DFT results

formula  system  theory  remark  A_iso(¹³C) [MHz]  ¹³C anisotropic hyperfine parameter b (A∥ = a + 2b) [MHz]  net spin within the atom's Voronoi cell [electrons]
4H-silicon carbide  Mo at an interstitial site, 4H polytype, charge +2, spin 1, about Cs symmetry, nucleus: C with 4 Si at 1.85 to 1.89 Å, 4.02 Å from the atom with the most spin, mean of 2 alike  DD-PBE0 on HSE06 geometries  the ground state is unsure  6.05  1.07  0.018